Simulation summary

## Ru (P63/mmc), Re on Ru's site at the prismatic ⟨a⟩ edge dislocation, Burgers vector 1/3⟨11-20⟩, line along [0001], glide plane (1-100), one defect per 8.5 Å of line
GGA-PBEsol results
distance from Re to its nearest atom (at the core): 2.55 Å
Löwdin charge of Re (at the core): 0.24 e
distance of its best site from the core's centre: 3.4 Å
excess Voronoi volume of its best site in the clean core: 9.2 %